compound & space group & theory & result \\
\hline
Mg2HfZr & P21/m & r²SCAN & plasma frequency 3.50 eV; Fermi velocity vF (rms) 3.90 ×10⁵ m/s; ρλ 17.5 ×10⁻¹⁶ Ω m²; ħω_p,min 2.60 eV; max. plasma freq. 3.92 eV; ρλ along the most favorable axis 14.7 ×10⁻¹⁶ Ω m² \\
ScAgZn4 & P6/mmm & r²SCAN & spectral position of the reflectivity minimum 500 nm; R_min at the reflectivity dip 49 % \\
PdTi6S12 & C2/m & r²SCAN & n(Pd 4d) per atom summed over filled states 8.9; normalized first moment of the occupied Pd 4d projected density of states about EF -2.99 eV; n(Ti 3d) per atom summed over filled states 2.7; normalized first moment of the occupied Ti 3d projected density of states about EF -3.50 eV; n(S 3p) per atom summed over filled states 4.6; normalized first moment of the occupied S 3p projected density of states about EF -3.53 eV \\
Mg2TiPd8 & C2/m & r²SCAN & Mg–Pd nearest-neighbor distance 2.66 angstrom; Ti–Pd nearest-neighbor distance 2.69 angstrom; shortest Pd–Pd bond length 2.72 angstrom \\
Rb3PaS4 & Cmmm & r2SCAN+rVV10 & mean net atomic charge of Rb from Bader analysis 0.80 e; mean net atomic charge of Pa from Bader analysis 2.35 e; mean net atomic charge of S from Bader analysis -1.19 e \\
AuSeBr & Pnma & r2SCAN+rVV10 & E_above_hull 0.0 meV/atom; energy of cohesion 2.85 eV per atom; density ρ 7.62 g/cc; spin-orbit-corrected formation energy per atom -0.190 eV per atom \\
Ba2Ag3InSb4 & P-4m2 & r2SCAN+rVV10 & mean net atomic charge of Ba from Bader analysis 1.34 e; mean net atomic charge of Ag from Bader analysis -0.24 e; mean net atomic charge of In from Bader analysis 0.25 e; mean net atomic charge of Sb from Bader analysis -0.55 e \\
K2V3Br8 & C2/m & HSE06 & calculated Eg (direct) 4.03 eV \\
ScPd4Sb & C2/m & r²SCAN & colour parameter L* 74; CIE a* 1; CIELAB b* 0.00; colour coordinate C* (CIELAB) 1 \\
FeAuI4 & I-4 & r2SCAN+U+rVV10 & net magnetization 0.00 Bohr magnetons per atom \\
Li4Cu3Cr3Te2O16 & P1 & r2SCAN+U & magnitude of the Cu spin magnetic moment with spin-orbit coupling 0.68 Bohr magnetons; net μ_spin (SOC) 3.00 μB per formula unit \\
La3Ga4Ge4 & P2/m & r²SCAN & interband contribution to ε2 at 0.5 eV 28; interband contribution to ε2 at 0.75 eV 26; interband contribution to ε2 at 1 eV 23; interband contribution to ε2 at 1.25 eV 22; interband contribution to ε2 at 1.5 eV 22; interband contribution to ε2 at 2 eV 21 \\
Be2TeS & I-42d & r²SCAN & average electron effective mass 0.37 m0 \\
HfRhIrGa & I-4m2 & r²SCAN & Hf–Ir nearest-neighbor distance 2.73 angstrom; Hf–Rh nearest-neighbor distance 2.73 angstrom; Rh–Ga nearest-neighbor distance 2.73 angstrom \\
Mg2AgGe & P4/mmm & r²SCAN & colour parameter L* 92; CIE a* 2; CIELAB b* 6; colour coordinate C* (CIELAB) 7 \\
BaCu3Ti4O12 & Im-3 & r2SCAN+U & average spin moment per Cu atom including induced moments 1 Bohr magnetons \\